PBEsol ΔSCF on r2SCAN+rVV10 geometries predicts that a surface Ru atom (bonded to 9 Ru, and to 2 C and W of the adsorbate; 0.1 Å above the adsorbate-free surface's top heavy atom) beside intact adsorbed W(CO)6 on bare Ru(0001) (coverage 0.99 per nm²) (remark: its lab check passed, but had no case like this; at best metastable, as a reacted form is lower) has a Ru 3d5/2 binding energy (referenced to the Fermi level, calibrated to one measured line) of 279.79 eV and a Ru 3d5/2 binding energy shift relative to the substrate peak of -0.20 eV.
PBEsol ΔSCF on r2SCAN+rVV10 geometries gives a surface Ru atom (bonded to 6 Al and 4 Ru, and to Ti of the adsorbate; 0.2 Å below the adsorbate-free surface's top heavy atom) beside intact adsorbed TiCl4 on bare RuAl(110) (coverage 1.00 per nm²) (remark: its lab check passed, but had no case like this; partly dissociated, with a bond stretched by over 18%; its calibration, in a metal, may not carry over; at best metastable, as a reacted form is lower) a Ru 3d5/2 binding energy (referenced to the Fermi level, calibrated to one measured line) of 279.11 eV.